Simulation summary

When ZrAuCu(100) surface in I4mm, No. 107 (3.4 Å film) is calculated with PBEsol (remark: doubtful), the density of states within about 0.2 eV of the Fermi level is 0.498 states/eV per atom. When Sc2PdCu2(100) surface in P4/mbm, No. 127 (13.7 Å film) is calculated with r2SCAN, the density of states within about 0.2 eV of the Fermi level is 0.709 states/eV per atom.